Calculated properties

## SrCaScCuO₆ (#216)
r2SCAN meta-GGA results
remark: doubtful: the cell and its end members may not have kept one structure
enthalpy of mixing ΔH_mix from the Fm3̄m end members Sr₂ScCuO₆ and Ca₂ScCuO₆: 3.489 meV/atom